formula & symmetry & case & method & remark & electron band mass [m_e] \\
\hline
TlH$_{2}$N & P2$_{1}$/m, no. 11 & +1% biaxial strain in the (001) plane & vdW-DF2 & doubtful: a label or description may not fit the structure that was computed & 0.35 \\
RhBa$_{3}$C$_{3}$N$_{3}$ & P6$_{3}$/m, no. 176 & at 6 GPa & PBEsol & - & 0.71 \\
Sc$_{2}$S$_{2}$Te & Immm, no. 71 & +3% biaxial strain in the (001) plane & GLLB-SC & - & 0.69 \\
C12H8AgN5O3 & C2 & - & LDA & - & 2.70 \\
C$_{6}$H$_{8}$N$_{2}$O$_{2}$Te & P2$_{1}$/c, no. 14 & - & HISS & - & 1.42 \\
SrWO4 & P2/c & +3% uniaxial strain along [001], other dimensions held & PBEsol & doubtful & 4.32 \\
monoclinic tetrathiafulvalene (C$_{6}$H$_{4}$S$_{4}$) & - & - & rVV10 & doubtful & 1.47 \\
Li5NCl2 & Immm & - & PBEsol+D3(BJ) & - & 0.42 \\
MgCa$_{4}$Te$_{4}$S & Immm, no. 71 & - & LDA & doubtful & 0.38 \\
ordered Sn$_{2.5}$Ge$_{0.5}$N$_{4}$ & R-3m, no. 166 & - & AK13 & - & 0.12 \\
HfGeO$_{4}$ & P-4m2, no. 115 & - & PBEsol & - & 0.25 \\
CuNCO & Cm, no. 8 & +3.6% uniaxial strain along [010], other dimensions held & r²SCAN & - & 1.32 \\
Mg2SnO4 & C2/m & +0.75% uniaxial strain along [100] & MVS & - & 0.33 \\
GeSb$_{4}$STe$_{6}$ & P-3m1, no. 164 & - & r²SCAN & doubtful: the gap is so narrow that the bands may be inverted & 0.12 \\
SnS$_{2}$ & Fd-3m, no. 227 & +1.2% shear strain between [001] and [110] & HLE16 & - & 0.61 \\
In6WO12 & R-3 & on the lattice of Tl6WO12 & PBEsol & - & 0.20 \\
C$_{15}$H$_{7}$Cl$_{2}$N$_{4}$O$_{2}$ & P2$_{1}$/c, no. 14 & at 1 GPa & LDA & - & 0.87 \\
BaSiS$_{3}$ & C2/m, no. 12 & on the lattice of BaSiSe3 & PBEsol+D3(BJ) & - & 0.73 \\
Cs3SO4H & P-43m & +2% uniaxial strain along [111] & PBEsol & - & 0.52 \\
C14H24Si2 & C2/m & at 1.5 GPa & AK13 & doubtful & 4.00 \\
Ag$_{3}$K$_{2}$CsC$_{6}$ & C2/m, no. 12 & - & HSE06 & doubtful & 0.75 \\
AuNaH$_{2}$S$_{2}$ & Pm, no. 6 & on the lattice of NaAgH2S2 & PBEsol & - & 0.22 \\
HgBeGe$_{2}$As$_{4}$ & Aem2, no. 39 & - & r²SCAN & doubtful: the gap is so narrow that the bands may be inverted & 0.04 \\
In2PbF4 & I4/mmm & - & r2SCAN+rVV10 & - & 0.28 \\